Calculated properties

Calculations on Mg3HgTe2Se2 (Cmm2, No. 35) with r2SCAN meta-GGA yield a ⟨ε∞⟩ of 5.943 and an orientationally averaged refractive index in the long-wavelength limit of 2.438.
Calculations on SnRbAs (R3m, No. 160) with HSE06 hybrid DFT yield a theoretical band gap of 0.86 eV.